Calculated properties

formula & space group & system & theory & tensile surface stress averaged over directions [N/m] \\
\hline
Zr3Al2 & P4_2/mnm & (100) surface plane, top layer half a plane of Zr, then 2 Al & r²SCAN & 1.3 \\